First-principles data

formula, symmetry, method, nearest-neighbour Ge–F distance [Å], nearest-neighbour Ge–Cl distance [Å], nearest-neighbour Tl–F distance [Å]
Tl2GeCl4F2, "C2/m, No. 12", r²SCAN+rVV10, 1.79, 2.31, 2.92